Simulation summary

## clean TiN(100) surface after addition of 8.4 F/nm², recoil ejection of TiF from the surface, one run with TiF recoiling as a unit at an initial 10.97 eV along the outward normal, bound to the surface by 5 Ti–N bonds, its Ti starting 1.77 Å below the uppermost atom, 0.71 nm² supercell at 0 K
r2SCAN molecular dynamics results
rise of the TiF (at 9.38 fs): 0.52 Å
rise of the TiF (at 19.57 fs): 1.05 Å
rise of the TiF (at 30.59 fs): 1.56 Å
rise of the TiF (at 43.28 fs): 2.08 Å
rise of the TiF (at 55.18 fs): 2.52 Å
rise of the TiF (at 70.03 fs): 3.04 Å